Task: estimate the DFT (PBEsol) result for ZrO2, tetragonal, S.G. P42/nmc, N on 3.12% of anion sites, compensating O vacancies on 1.56% of O sites (epitaxially matched to polar-phase (111) at -2% in-plane biaxial strain, oriented to minimize its own energy, Zr32O61N2 cell) (remark: not checked against measurements; the tetragonal cell is distorted, and is tetragonal only on average).
Answer: tr(ε∞)/3 5.68

Q: What does HSE06 hybrid DFT give for polar orthorhombic (Pca21) Hf0.5Zr0.5O2 with Ca on 6.25% of the cation sites and W on 6.25% of the cation sites (stress-free, one quasi-random Hf14Zr14Ca2W2O64 cell) (remark: not checked against measurements)?
A: The tr(ε∞)/3 is 4.58.

Task: estimate the HSE06 hybrid DFT result for monoclinic (P21/c) HfO2 with Mg on 3.12% of the cation sites and compensating vacancies on 1.56% of the O sites (stress-free, one quasi-random Hf31MgO63 cell) (remark: not checked against measurements).
Answer: tr(ε∞)/3 4.20

Q: What does DFT (PBEsol) give for monoclinic (P21/c) ZrO2 with La on 3.12% and Ga on 3.12% of cation sites and compensating vacancies on 1.56% of O sites (no applied stress, one SQS realization with cell contents Zr30LaGaO63) (remark: not checked against measurements)?
A: The tr(ε∞)/3 is 5.26.

Task: estimate the r²SCAN+rVV10 result for La/V co-doped tetragonal ZrO2 (P42/nmc) with 6.25% La and 6.25% V on the cation sites (no applied stress, one SQS realization with cell contents Zr28La2V2O64) (remark: not checked against measurements).
Answer: tr(ε∞)/3 5.14

Task: estimate the r2SCAN meta-GGA result for HfO2 in the tetragonal P42/nmc structure with Nd replacing 6.25% of the cations, charge-balanced by vacancies on 1.56% of the O sites (epitaxially strained to the (111) plane of the polar phase at +2% biaxial strain, in its own lowest-energy orientation, single Hf30Nd2O63 SQS) (remark: not checked against measurements; the tetragonal cell is distorted, and is tetragonal only on average).
Answer: tr(ε∞)/3 4.64

Q: What does DFT (PBEsol) give for tetragonal (P42/nmc) HfO2 with Sc on 12.5% of the cation sites and F on 6.25% of the anion sites (stress-free, one quasi-random Hf28Sc4O60F4 cell) (remark: not checked against measurements; the tetragonal cell is distorted, and is tetragonal only on average)?
A: The tr(ε∞)/3 is 4.96.

Q: What does DFT (PBEsol) give for P21/c ZrO2 with 6.25% of the cations replaced by Si and 6.25% by Ti (no applied stress, one SQS realization with cell contents Zr28Si2Ti2O64) (remark: not checked against measurements; the monoclinic phase is strongly distorted)?
A: The tr(ε∞)/3 is 5.29.

Q: What does DFT-LDA give for monoclinic HfO2, space group P21/c, doped with indium (12.5% of cation sites) and containing 3.12% compensating oxygen vacancies (no applied stress, one SQS realization with cell contents Hf28In4O62) (remark: not checked against measurements)?
A: The tr(ε∞)/3 is 4.88.

Task: estimate the DFT (PBEsol) result for monoclinic P21/c ZrO2 doped with 3.12% Ti on the cation sites (no applied stress, one SQS realization with cell contents Zr31TiO64) (remark: not checked against measurements).
Answer: tr(ε∞)/3 5.37

Q: What does DFT (PBEsol) give for monoclinic (P21/c) Hf0.5Zr0.5O2 with La on 6.25% of the cation sites, Ce on 3.12% of the cation sites and compensating vacancies on 1.56% of the O sites (stress-free, one quasi-random Zr15Hf14La2CeO63 cell) (remark: not checked against measurements)?
A: The tr(ε∞)/3 is 5.22.

Q: What does DFT-LDA give for P21/c ZrO2 with 6.25% of the cations replaced by Gd and 6.25% by Ta (no applied stress, one SQS realization with cell contents Zr28Gd2Ta2O64) (remark: not checked against measurements)?
A: The tr(ε∞)/3 is 5.31.

Q: What does DFT (PBEsol) give for HfO2 in the tetragonal P42/nmc structure with Ba replacing 3.12% of the cations, charge-balanced by vacancies on 1.56% of the O sites (epitaxially strained to the (001) plane of the polar phase at +1% biaxial strain, in its own lowest-energy orientation, single Hf31BaO63 SQS) (remark: not checked against measurements; the tetragonal cell is distorted, and is tetragonal only on average)?
A: The tr(ε∞)/3 is 5.09.

Task: estimate the r²SCAN+rVV10 result for Hf0.5Zr0.5O2 in the tetragonal P42/nmc structure with Mg replacing 3.12% of the cations, charge-balanced by vacancies on 1.56% of the O sites (epitaxially strained to the (111) plane of the polar phase at -1% biaxial strain, in its own lowest-energy orientation, single Zr16Hf15MgO63 SQS) (remark: not checked against measurements; the tetragonal cell is distorted, and is tetragonal only on average).
Answer: tr(ε∞)/3 4.85

Task: estimate the r²SCAN+rVV10 result for polar orthorhombic (Pca21) Hf0.5Zr0.5O2 with Al on 18.8% of the cation sites and compensating vacancies on 4.69% of the O sites (stress-free, one quasi-random Hf13Zr13Al6O61 cell) (remark: not checked against measurements).
Answer: tr(ε∞)/3 4.55

Task: estimate the DFT (PBEsol) result for ZrO2 in the tetragonal P42/nmc structure with Ga replacing 6.25% of the cations, charge-balanced by vacancies on 1.56% of the O sites (epitaxially strained to the (001) plane of the polar phase at -2% biaxial strain, in its own lowest-energy orientation, single Zr30Ga2O63 SQS) (remark: not checked against measurements).
Answer: tr(ε∞)/3 5.51